DFT results

In experiments on BaTiO3 (P4mm), the band gap is 3.3 eV (n-type). Within HSE03, tetragonal BaTiO₃ (space group P4mm) (-3.6% biaxial strain in the (001) plane) is found to have a theoretical band gap of 3.12 eV.
Within DFT (LDA), SnGeSSe (space group Pmc21) is found to have an effective mass of electrons of 0.34 m_0.
Nb₃AsP₂ (space group Cm) (Cm order with 50% unlike pairs) was studied in revTPSS (remark: doubtful: it includes the strain energy of another functional's geometry), where its ΔE_f equals -0.94 eV atom⁻¹.
WSTe (space group P6̄m2) (at 6 GPa) was studied in PBE+D3(BJ) (remark: doubtful: the gap is so narrow that the bands may be crossed or inverted), where its theoretical min. direct gap equals 0.456 eV.
ScAuZn (space group Cmcm) (on the lattice of ScPdZn) was studied in DFT-PBEsol, where its nearest-neighbor distance averaged over all atoms equals 2.675 Å and its mean distance between the gold site and the 11 closest atoms equals 2.814 Å.
Ti6TaVC4 (space group Cm) (at 3 GPa) was studied in DFT-PBE, where its density of states within about 0.4 eV of the Fermi energy equals 0.644 states/eV per atom.
Within DFT-PBEsol, NbTi3O8 (space group Immm) (-1.5% biaxial strain in the (001) plane) is found to have a ΔE vs. the undeformed cell of 9.555 meV/atom and an average of the two in-plane principal stresses (tension taken as positive) of -9.477 GPa.
Hf₂ZrC₂N (space group P3m1) was studied in PET-OMat-S (machine-learned potential), where its ΔE_f equals -1.32 eV atom⁻¹.
Within DFT-r2SCAN, CdAuP₃ (space group C2/m) (-3% biaxial strain in the (010) plane) (remark: doubtful: it includes the strain energy of another functional's geometry) is found to have a ΔE vs. the undeformed cell of 28.26 meV/atom.
Within DFT-HSE06, CuTa (space group Pm-3m) is found to have a theoretical band gap of 0.00 eV.
Within DFT-PBEsol, ZrTa₂Mo₃C₆ (space group P2/m) (+1.6% biaxial strain in the (001) plane) is found to have a density of states within about 0.4 eV of the Fermi energy of 0.432 states/eV per atom, a ΔE vs. the undeformed cell of 9.810 meV/atom and an average of the two in-plane principal stresses (tension taken as positive) of 8.859 GPa.
Within AM05, HfV (space group P-6m2) is found to have a theoretical band gap of 0.00 eV.